[LDA] Lu-doped layered hexagonal AlN (33.3% of cation sites, layers held flat), clamped to the wurtzite phase's (0001) plane at -2% biaxial strain, one quasi-random Al32Lu16N48 cell (remark: not checked against measurements): unit-cell dimension a = 3.224 angstrom, c = 4.736 angstrom
[r2SCAN] Ga-substituted Al0.75Sc0.25N in the zinc blende structure, with a Ga cation site fraction of 16.7%, stress-free, one quasi-random Al28Sc12Ga8N48 cell: unit-cell dimension a = 4.517 angstrom
[PBEsol] rock salt AlN with Dy on 16.7% of the cation sites, stress-free, one quasi-random Al40Dy8N48 cell (remark: not checked against measurements): unit-cell dimension a = 4.239 angstrom
[PBEsol] orthorhombic (oIII, Pca2_1) ZrO2 with 1.56% of its oxygen sites left vacant without charge compensation, (001) film at +2% biaxial strain, Zr32O63 cell (remark: not checked against measurements): unit-cell dimension a = 5.360 angstrom, b-axis lattice parameter = 5.152 angstrom, c = 4.999 angstrom